Computed values

Within HSE06 on r2SCAN geometries, an O atom (bonded to 3 Ga; 2.45 Å from the defect) at an O vacancy (charge +2; the missing O was bonded to 3 Ga and 1 Zn; nearest metals Ga at 2.1 Å, Zn at 2.3 Å, Ga at 2.4 Å, Ga at 2.4 Å and Ga at 3.1 Å) in low-density amorphous InGaZnO4 (5.53 g/cm³) (remark: such values missed their lab check; a learned potential made the glass) is found to have an electric quadrupole coupling constant C_Q of the O-17 nucleus of 5.93 MHz.